Calculated properties

Formula; Symmetry; Theory; Surface formation energy [J m-2]
tetragonal ordered ZnSe0.5S0.5 (112); P-4m2, #115; DFT-r2SCAN; 0.47